First-principles data

crystal & space group & method & result \\
\hline
orthorhombic CaLaCuS₃ & Cmcm & BEEF-vdW & calculated lowest direct band-gap energy E_dir 1.762 eV \\
triclinic CuAgZnBr₄ & P1 & r2SCANh & calculated energy gap 2.4 eV \\